Computed values

When O interstitial near the amorphous HfO₂/amorphous In₂O₃ interface (5.0 Å from interface 2 in a-In₂O₃, coordinated by 2 In and 1 O in the +2 charge state and by 3 In in the -2 charge state) is calculated with DFT-HSE06 (remark: one site in one model; a metastable level; the glass itself may hold the carrier; includes a wider rearrangement of the stack; not converged with the cell's size; this method missed its lab check; includes rebonding), the vertical transition level relative to the a-In₂O₃ valence band maximum, q = -1 → -2 is 3.14 eV, the lattice relaxation energy following the vertical -1 → -2 transition is 1.59 eV, the vertical transition level relative to the a-In₂O₃ valence band maximum, q = -2 → -1 is 0.42 eV, the lattice relaxation energy following the vertical -2 → -1 transition is 1.13 eV and the mass-weighted displacement ΔQ between charge states -1 and -2 is 8.9 amu^½ Å.